We ran r²SCAN on Mg2Ni3Sb (R-3m) (remark: metallic, and in good metals electrons carry most of the heat) and found that its B/G is 1.97, its longitudinal wave speed cL is 5.58 km/s, its sound velocity vT (shear mode) is 3.07 km/s, its average acoustic velocity is 3.42 km/s, its characteristic Debye temperature Θ is 414 K and its κL,min is 1.1 W/(m·K). We ran r²SCAN on Ba8PdAgAu2 (P2/m) and found that its density of states at the Fermi energy is 0.79 per eV per atom. When Zr3Ni2Pd2Sb4 (Pm) is calculated with r²SCAN, the maximum ρλ over the transport axes is 123 ×10⁻¹⁶ Ω m². We ran r²SCAN on TiMoNi6 (Pmm2) and found that its unscreened Drude plasma energy is 3.22 eV, its unscreened plasma energy (minimum over polarisation directions) is 2.64 eV, its lowest plasmon energy ħω_pl is 9.91 eV, its solar absorptance αs (opaque) is 37 %, its daylight transmittance of a 10 nm film is 11 % and its width of the hyperbolic region is 0.00 eV. When NbI5Br (Cm) is calculated with r2SCAN+rVV10, the average Bader charge of Nb is 1.80 e, the average Bader charge of I is -0.28 e and the average Bader charge of Br is -0.41 e. When BaAu2Bi2 (I4/mmm) is calculated with r2SCAN+rVV10, the per-atom electron population of the occupied Bi(6p) states is 3.5 and the occupied Bi 6p band centre relative to EF is -2.99 eV. We ran HSE on BaEu2ZnO5 (Pnma) and found that its calculated Eg^dir is 2.96 eV. When CrCo7 (P-6m2) is calculated with r²SCAN, the width of the hyperbolic region is 0.00 eV and the avg. Im ε_inter for λ from 800 to 2500 nm is 56.